First-principles data

amorphous InGaZnO4 cooled from the melt at 270 K/ps, O atom (bonded to 1 Ga and 3 Zn; 3.44 Å from the defect) at interstitial H (charge +1; as a hydroxyl; nearest metals Zn at 2.2 Å, Ga at 2.4 Å, Zn at 2.6 Å, Zn at 2.7 Å and In at 2.7 Å) | DFT (r2SCAN) (remark: such values missed their lab check; a learned potential made the glass) | ¹⁷O quadrupolar coupling constant C_Q -1.24 MHz | EFG asymmetry parameter η 0.45